We ran DFT (r2SCAN) on Pt4Si (#51) (remark: the magnetic order is undecided) and found that its max. atomic moment is 0.31 μ_B, its magnetization is 0.03 T, its magnitude of the spin polarisation P at the Fermi energy is 3 % and its energy advantage of parallel spin alignment over the best alternative arrangement is 1 meV per magnetic atom.